Simulation summary

AlSc (space group Pm-3m, No. 221), Mn dissolved, rich limits set by the pure elements or spontaneous vacancies, ignoring other compounds by RPBE on r²SCAN geometries (remark: the same calculation in r2SCAN missed its lab check; this route is in doubt) → equilibrium activation energy Q for diffusion via Sc vacancies in the Sc-rich limit, measured from its lowest-energy site 3.39 eV, activation energy for Al-vacancy-mediated diffusion at equilibrium under Sc-rich conditions, referenced to the most stable site 2.82 eV, activation energy for Sc-vacancy-mediated diffusion at equilibrium under Al-rich conditions, referenced to the most stable site 1.50 eV, equilibrium activation energy Q for diffusion via Al vacancies in the Al-rich limit, measured from its lowest-energy site 4.40 eV
hydroxylated monoclinic HfO2(001), with 7.6 bridging OH per nm², then modified (added HCl: 5.7 per nm²), recoil ejection of H2O from the surface, kick along the outward normal to the group H2O as a whole, which has 1 O-Hf bond to the surface and whose O lies 1.14 Å below the highest atom, 1.06 nm² cell at 0 K, one trajectory after a recoil of 1.915 eV by r²SCAN molecular dynamics (remark: may be off, as the trajectory didn't conserve energy well) → potential energy gain after 11.8 fs 0.43 eV, potential energy gain after 26.8 fs 0.91 eV, potential energy gain after 43.3 fs 1.10 eV, potential energy gain after 64.3 fs 1.20 eV, potential energy gain after 89.8 fs 1.30 eV
reconstructed, unterminated β-Si₃N₄(0001) slab, one impact of a neutral 5 eV H atom, incident along the normal, on a line that passes 1.78 Å from N 0.8 Å below the top and 0.46 Å from Si 1.9 Å below the top, slab at 0 K, depths below the host's highest atom, negative above it by r²SCAN molecular dynamics (remark: one trajectory, not a mean) → kinetic energy of the substrate at t = 0.3 fs 0.00 eV, kinetic energy of the substrate at t = 2.3 fs 0.00 eV, kinetic energy of the substrate at t = 4.3 fs 0.00 eV, kinetic energy of the substrate at t = 6.4 fs 0.01 eV, kinetic energy of the substrate at t = 8.7 fs 0.09 eV, kinetic energy of the substrate at t = 10 fs 0.25 eV
MoH2Cp2 adsorbed on Mo(110) precovered with 11.4 H per nm², 1.75 nm² cell by rev-vdW-DF2 (remark: this method missed its lab check on clean surfaces; an adsorbate's ring lies on the surface, and has nearly left its metal; an adsorbed state may be short-lived; it may split as it lands) → change in adsorption energy relative to the clean surface (positive = weaker binding) 1.06 eV
zinc-blende AlP (space group F-43m), La on Al's site, neutral by r²SCAN + T-matrix and Boltzmann transport (remark: this method missed its lab check) → lattice thermal conductivity at room temperature for a defect concentration of 1 × 10¹⁷ cm⁻³ 105 W m⁻¹ K⁻¹, κph (T = 300 K, n_def = 1 × 10¹⁸ cm⁻³) 101 W m⁻¹ K⁻¹, κph (T = 300 K, n_def = 1 × 10¹⁹ cm⁻³) 81.8 W m⁻¹ K⁻¹, κL at room temperature with 1 × 10²⁰ defects/cm³ 37.7 W m⁻¹ K⁻¹, lattice thermal conductivity at room temperature for a defect concentration of 1 × 10²¹ cm⁻³ 9.83 W m⁻¹ K⁻¹
extra Ge atom in organosilicate glass (SiCOH) with one methyl group to three Si, Fermi level at mid-gap by r²SCAN+rVV10 on r²SCAN geometries (remark: not checked against measurements; the glass is a bond-switching model; a higher charge may be more stable; no lower charge was tried) → charge state with the lowest formation energy 0.00 e
beta-Ga₂O₃, N substitutional on O neighboring a Cl substitutional on O (NO–ClO), charge +1, spin 1/2, on the O site with 3 Ga at a mean 1.91 Å and the O site with 3 Ga at a mean 1.87 Å, about C1 symmetry, nucleus: Cl with 3 Ga at 2.28 to 2.41 Å, part of the defect, 3.15 Å from the atom with the most spin by PBEsol on HSE06 geometries → quadrupolar coupling constant CQ of chlorine-35 -15.0 MHz, Voronoi spin population of the atom 0.006 electrons
dissociation of adsorbed Al(CH₃CH(CH₂)CH₃)2(Cp) into Al(CH₃CH(CH₂)CH₃)2 and Cp, both adsorbed, on Al-terminated NiAl(100) by rev-vdW-DF2 (remark: this method missed its lab check; the barrier may be far too high, as the path may not begin at the reactant's lowest pose; the path may not begin at the reactant's pose) → transition-state energy relative to the gas-phase reactant -1.63 eV